Computed values

| Formula | Space group | System | Method | Result | experiment |
|---|---|---|---|---|---|
| GaAl$_{2}$P$_{3}$ | P3m1, No. 156 | - | r2SCAN meta-GGA | cell length a 3.865 angstrom; lattice parameter c 9.464 angstrom; theoretical density 2.938 g/cc; average nearest-neighbour interatomic distance 2.365 angstrom; shortest center-to-vertex distance in the P coordination polyhedron 2.365 angstrom; maximum first-shell bond length around phosphorus 2.371 angstrom | - |
| In$_{2}$Al$_{2}$SeS$_{3}$ | Cm, No. 8 | ordering with Cm symmetry, 60% of pairs unlike | r2SCAN meta-GGA | cell length a 10.79 angstrom; lattice constant b 5.842 angstrom; lattice parameter c 6.660 angstrom; theoretical density 3.631 g/cc; average nearest-neighbour interatomic distance 2.382 angstrom | - |
| InSbSe$_{3}$ | P3m1, No. 156 | - | r2SCAN+D3(BJ) | cell length a 3.997 angstrom; lattice parameter c 9.560 angstrom; theoretical density 5.946 g/cc; average nearest-neighbour interatomic distance 2.755 angstrom | InSbSe3 (α, orthorhombic): density = 6.07 g/cm³ |
| TiMo3Se2Te6 | P3m1 | -0.5% biaxial strain in the (0001) plane | r2SCAN+rVV10 | cell length a 3.514 angstrom; lattice parameter c 27.75 angstrom; theoretical density 7.043 g/cc; average nearest-neighbour interatomic distance 2.667 angstrom; shortest center-to-vertex distance in the Ti coordination polyhedron 2.529 angstrom; maximum first-shell bond length around titanium 2.782 angstrom | - |
| Zr$_{2}$W$_{2}$N$_{3}$ | C2/m, No. 12 | ε_[100] = +1.6%, uniaxial | r2SCAN meta-GGA | cell length a 10.97 angstrom; lattice constant b 3.076 angstrom; lattice parameter c 5.468 angstrom; theoretical density 11.27 g/cc; average nearest-neighbour interatomic distance 2.177 angstrom; shortest center-to-vertex distance in the W coordination polyhedron 2.125 angstrom | - |
| NaPrRuH$_{6}$ | F$\bar{4}$3m, No. 216 | - | DFT (PBEsol) | cell length a 7.095 angstrom; theoretical density 5.040 g/cc; average nearest-neighbour interatomic distance 1.885 angstrom | - |
| CrPt$_{5}$ | P4/mmm, No. 123 | - | DFT (PBEsol) | cell length a 2.707 angstrom; lattice parameter c 11.77 angstrom; theoretical density 19.79 g/cc; average nearest-neighbour interatomic distance 2.655 angstrom; shortest center-to-vertex distance in the Pt coordination polyhedron 2.602 angstrom; maximum first-shell bond length around platinum 2.834 angstrom | - |
| Sc$_{3}$Pd$_{4}$Zn$_{2}$ | C2/m, No. 12 | - | r2SCAN meta-GGA | cell length a 7.913 angstrom; lattice constant b 4.629 angstrom; lattice parameter c 8.373 angstrom; theoretical density 7.584 g/cc; average nearest-neighbour interatomic distance 2.631 angstrom; conventional unit cell angle β 99.22 ° | - |
| Ba$_{2}$Mn$_{2}$Rh$_{2}$As$_{3}$P | C2, No. 5 | - | r2SCAN meta-GGA | cell length a 5.707 angstrom; lattice constant b 12.54 angstrom; lattice parameter c 5.711 angstrom; theoretical density 6.877 g/cc; average nearest-neighbour interatomic distance 2.528 angstrom; conventional unit cell angle β 90.28 ° | - |
| CoNi$_{2}$Zn | P4mm, No. 99 | - | DFT (PBEsol) | cell length a 2.514 angstrom; lattice parameter c 6.923 angstrom; theoretical density 9.175 g/cc; average nearest-neighbour interatomic distance 2.444 angstrom | - |
| MnO | R$\bar{3}$m, No. 166 | -1.2% (0001) biaxial strain | DFT (PBEsol) | cell length a 3.109 angstrom; lattice parameter c 7.386 angstrom; theoretical density 5.716 g/cc; average nearest-neighbour interatomic distance 2.177 angstrom; shortest center-to-vertex distance in the O coordination polyhedron 2.177 angstrom; maximum first-shell bond length around oxygen 2.177 angstrom | unstrained MnO (Fm-3m): density = 5.44 g/cm³ (given as specific gravity); unstrained MnO (NaCl type, rhombohedrally distorted, R-3m): a = 4.45 Å |
| GaSe$_{2}$ | P1, No. 1 | ε_[100] = +2.4%, uniaxial | HSE06 hybrid DFT | cell length a 3.978 angstrom; lattice constant b 6.325 angstrom; lattice parameter c 7.189 angstrom; theoretical density 4.642 g/cc; average nearest-neighbour interatomic distance 2.369 angstrom; shortest center-to-vertex distance in the Se coordination polyhedron 2.327 angstrom | - |